formula  space group  system  theory  remark  result
BaPbHf2O6  Amm2  In substituting for Hf, 1 in 6  BLYP  -  total spin magnetic moment of the cell 0.933 μ_B; max. atomic spin moment m_s 0.081 μ_B
SrAgCrSe3  P2_1/m  Se-site Br (next to 3 Ag and 1 Cr), 16.7% Br substitution  r²SCAN  -  total spin magnetic moment of the cell 7 μ_B; max. atomic spin moment m_s 3.473 μ_B
SiGe5N8  Pm  neutral Ge-site vacancy (site 3 of 5), 28-atom simulation cell  TASK  -  total spin magnetic moment of the cell 3.999 μ_B; max. atomic spin moment m_s 0.699 μ_B
B-Gd2O3  -  O-site As (site 3 of 5), sublattice concentration 1/18  PBEsol+SOC  doubtful  total spin magnetic moment of the cell 82.46 μ_B; max. atomic spin moment m_s 6.744 μ_B; maximum absolute site-resolved orbital moment m_orb 0.046 μ_B
spinel GeCu2O4  I41/amd  Mn substituting for Cu, 1 in 8  optPBE-vdW  not the ground state  total spin magnetic moment of the cell 10 μ_B; max. atomic spin moment m_s 3.575 μ_B
NiPtF6  R-3  neutral interstitial Cu atom, 32-atom simulation cell  BLYP  -  total spin magnetic moment of the cell 7 μ_B; max. atomic spin moment m_s 1.594 μ_B
Cu2In2SiS6  Cc  neutral Cu vacancy (site 1 of 2), 44-atom cell  HSE06  doubtful  total spin magnetic moment of the cell 1 μ_B
ScZr2Al  P4/mmm  Mn substituting for Zr, 1 in 16  HISS  doubtful  total spin magnetic moment of the cell 0.650 μ_B